Crystal	Symmetry	Theory	Remark	E_form [eV per atom]	experiment
GeHf3Si2Zr3	P-62m, No. 189	MS-B86bl	doubtful: it includes the strain energy of another functional's geometry	-0.72	-
Cu2Nb	P6_3/mmc, No. 194	DFT (r2SCAN)	-	0.07	-
NiTi	P31m, No. 157	MACE-MPA-0 (machine-learned potential)	-	-0.37	NiTi (phase not stated): formation enthalpy = -15.9 kcal/mol (298 K)
C3Nb3Ti	R3m, No. 160	DFT (PBEsol)	-	-0.65	-
La4PtNiPd2	Pmm2	PET-OMat-S (machine-learned potential)	-	-0.78	-
B4Mo3	Immm, No. 71	DFT (PBEsol)	-	-0.49	-
SSeW	Pnma, No. 62	rev-vdW-DF2	doubtful: it includes the strain energy of another functional's geometry	-0.77	-
Ti6Ni7	R-3m	hybrid DFT (HSE06)	doubtful: it includes the strain energy of another functional's geometry	-0.27	-